First-principles data

formula, symmetry, method, remark, net magnetization [μB per atom]
LaFe4Sb12, Im-3, r²SCAN, -, 0.00
Cs5Au3O2, Pbam, r2SCAN+rVV10, -, 0.00
Al2CrVO6, R3, r2SCAN+U, -, 0.50
Cu1 P2 Sn2, R3̄m, rev-vdW-DF2, -, 0.00
Ba2 Ce2 O11 U3, R3̄m, r2SCAN+U, the magnetic order is undecided, 0.44
Li5 S4 Tl1, P3̄m1, r²SCAN, -, 0.00
Cs2 Cu1 O2, P4₂/mbc, r2SCAN+rVV10, -, 0.00
Er1 S2, P4/nmm, GGA-PBEsol, 4f moments left out, 0.00
Li9 Pd2, C2/m, r²SCAN, -, 0.00
calcium scandium germanate garnet, -, r²SCAN, -, 0.00
K2RuBr6, P21/c, r²SCAN, the magnetic order is undecided, 0.22
ordered CaBr₀.₅Cl₁.₅, P4₂nm, r2SCAN+rVV10, -, 0.00
orthorhombic Ni₃Sb, -, GGA-PBE, -, 0.00
Cl1 Ir1 Te1, Pnma, r2SCAN+D4, -, 0.00
La2TiTaN5, P4mm, r²SCAN, -, 0.00
Ga2 Si2 Te5, F4̄3m, GGA-PBE, -, 0.00
Cd1 Cl6 Cs2 Hg1, Fm3̄m, r2SCAN+rVV10, -, 0.00
H5 Rh1 Th1, P2₁, r²SCAN, -, 0.00
Pu3PbB, Pm-3m, r²SCAN, -, 3.14
Ba4Fe3O7, Immm, r2SCAN+U, -, 0.00
Hf1 Ir2 Lu1, Fm3̄m, GGA-PBE, -, 0.00
Cr5 In1 S8, C2/m, r²SCAN, -, 0.00
NaBi3O6, C2/m, rev-vdW-DF2, -, 0.00
Br3 Gd5 O10 Se2, C2/m, r2SCAN+rVV10, the magnetic order is undecided, 0.00